ordered Sn0.25Si0.25Ge0.5 (#160), ε_biax = -1% in the (10-10) plane
functional: PBEsol
mean density of states in a window of roughly ±0.2 eV centred on EF: 0.066 states/eV per atom
strain energy: 2.238 meV per atom
mean in-plane normal stress in the tension-positive convention: -1.343 GPa

Y-Au-Tl compound YAu2Tl (#225)
functional: PBEsol
mean density of states in a window of roughly ±0.2 eV centred on EF: 0.423 states/eV per atom
⟨vF⟩: 8.778 10⁵ m/s

Hf2Nb2MoC5 (hafnium niobium molybdenum carbide) (#166), fixed Ta2Nb2MoC5 cell
functional: r²SCAN+rVV10
mean density of states in a window of roughly ±0.2 eV centred on EF: 0.285 states/eV per atom

NbSn3S8 (niobium tin sulfide), two-dimensional (2D) nanosheet, in-plane strain: -0.5%, biaxial
functional: PBE
mean density of states in a window of roughly ±0.2 eV centred on EF: 0.362 states/eV per atom
strain energy: 0.608 meV per atom
average in-plane stress σ2D (+ tensile, − compressive): -0.429 N/m

Ta2CrC3 (tantalum chromium carbide) (#71), ε_biax = -2% in the (001) plane
functional: PBE
mean density of states in a window of roughly ±0.2 eV centred on EF: 0.270 states/eV per atom
spin polarization near EF: 7.60 %
max. atomic spin moment ms: 2.390 μB

Nb-V compound NbV (#65), ε_biax = -1.2% in the (010) plane
functional: PBEsol
mean density of states in a window of roughly ±0.2 eV centred on EF: 1.466 states/eV per atom
⟨vF⟩: 4.289 10⁵ m/s
mean in-plane normal stress in the tension-positive convention: -2.765 GPa

In3O4Br (#123), 4 GPa
functional: PBE+D3(BJ)
remark: doubtful
mean density of states in a window of roughly ±0.2 eV centred on EF: 0.092 states/eV per atom

PtTiSiP (#129), fixed ZrPtSiP cell
functional: PBE
mean density of states in a window of roughly ±0.2 eV centred on EF: 0.517 states/eV per atom